With PBEsol ΔSCF on r2SCAN+rVV10 geometries, we obtain for an O atom (in OH; bonded to H, and to Si of the surface; donating an H bond to O) of reacted H2O2 (split into OH (on Si) and CH4O (with CH3 from the slab, with no bond to the surface)) on amorphous SiO2 surface with Si-CH3 species at an areal density of 4.1 nm⁻² (coverage 0.69 per nm²) (remark: its lab check passed, but had no case like this; one small patch, and a learned potential made the glass; other products may be lower) an O 1s core ionization energy (relative to the vacuum level of the surface with no adsorbate, calibrated using one experimental peak) of 536.95 eV and an E_B(O 1s) − E_B(substrate O 1s) of -0.36 eV.